First-principles data

We ran DFT (r2SCAN) on a Ga atom (neighbours O at 1.82, 1.82, 1.84 and 1.92 Å; nearest metal In at 3.01 Å; 5.07 Å from the defect) at an O vacancy holding one H (charge 0; as H on metal; the missing O was bonded to 2 In and 2 Zn; nearest metals Zn at 1.9 Å, In at 2.0 Å, In at 2.5 Å, Zn at 2.8 Å and In at 3.5 Å) in a-InGaZnO₄ model prepared by cooling at 270 K/ps (remark: a learned potential made the glass; this form is never the stable one in HSE06) and found that its spin-up minus spin-down s-electron count in the atomic PAW sphere is 0.001 electrons, its atomic p spin population (PAW sphere) is 0.001 electrons and its spin-up minus spin-down d occupation in the atom's PAW sphere is 0.001 electrons.